DFT results

harmonic transition-state theory on r2SCAN+rVV10//rev-vdW-DF2 run on CH3CH2OH* → CH3CHOH* + H* on Ru(0001) at a MeCp precoverage of 1.9 nm⁻², 1.59 nm² cell (remark: the same calculation in rev-vdW-DF2 missed its lab check on clean surfaces' barriers; any barrier to entering the layer is left out) finished: log10 of the reactive uptake coefficient at 300 °C, excluding site blocking by the layer = -3.1
harmonic transition-state theory on r2SCAN+rVV10//rev-vdW-DF2 run on splitting of surface-bound CH3CH2I into surface-bound CH3CHI and H on the rhodium (111) surface already carrying 1.9 cyclopentadienyl ligands per square nanometer, 1.57 nm² cell (remark: the same calculation in rev-vdW-DF2 missed its lab check on clean surfaces' barriers; any barrier to entering the layer is left out; only an estimate, as no saddle converged; the slab's lower magnetic state isn't used; may be too fast, as any rise to the separated fragments isn't counted; a reactant or product has no intact minimum; further bonds break past the saddle) finished: log10 of the reactive uptake coefficient at 300 °C, excluding site blocking by the layer = 0.0
harmonic transition-state theory on rev-vdW-DF2 run on surface reaction NH3(ad) → NH2(ad) + H(ad) on ethylbenzene-modified Mo(321) (1.2 molecules nm⁻²), 1.67 nm² cell, PhEt: ethylbenzene (remark: this method missed its lab check on clean surfaces' barriers; any barrier to entering the layer is left out) finished: log10 of the reactive uptake coefficient at 300 °C, excluding site blocking by the layer = 0.0
harmonic transition-state theory on rev-vdW-DF2 run on acac dissociation from adsorbed Ir(acac)(CO)2 into Ir(CO)2* + acac* on O-precovered Ir(211) (7.7 O/nm²), 1.82 nm² cell, acac: acetylacetonate (remark: this method missed its lab check on clean surfaces' barriers; may be too fast, as any rise to the separated fragments isn't counted) finished: log10 of the reactive uptake coefficient at 300 °C, excluding site blocking by the layer = -0.5
harmonic transition-state theory on optB88-vdW//rev-vdW-DF2 run on Ni(PF3)4* → Ni(PF3)3* + PF3* on the Al/Ni-terminated NiAl(110) surface with 12.2 preadsorbed Al atoms/nm², 1.64 nm² cell (remark: the same calculation in rev-vdW-DF2 missed its lab check on clean surfaces' barriers; may be too fast, as any rise to the separated fragments isn't counted) finished: log10 of the reactive uptake coefficient per gas-surface collision at T = 300 °C = -6.8